WSSe (R3m), sheet, 3 layers; PBE+D3(BJ); cleaving energy 0.66 J/m2
1T-tin(IV) selenide (P-3m1, no. 164), two-dimensional (2D) nanosheet, 4 ML; PBE+D3(BJ); cleaving energy 0.37 J/m2
TiZrP2Cl2 (Pmm2, no. 25), two-dimensional (2D) nanosheet, 2 ML; PBE+D3(BJ); cleaving energy 0.33 J/m2
Bi2SSe2 (R-3m, no. 166), two-dimensional (2D) nanosheet, 1-layer; PBE+D3; cleaving energy 0.37 J/m2
As4S3Se3 (Cm, no. 8), two-dimensional (2D) nanosheet, 2 ML; PBE+D3(BJ); cleaving energy 0.47 J/m2
TiPI (P3m1, no. 156), two-dimensional (2D) nanosheet, 1-layer; PBE+D3(BJ); cleaving energy 0.56 J/m2
GeSSe (P3m1, no. 156), two-dimensional (2D) nanosheet, 2 ML; PBE+D3(BJ); cleaving energy 0.38 J/m2
MoSeTe (R3m, no. 160), two-dimensional (2D) nanosheet, 3 ML; PET-OMAD-S+D3(BJ) (machine-learned potential); cleaving energy 1.04 J/m2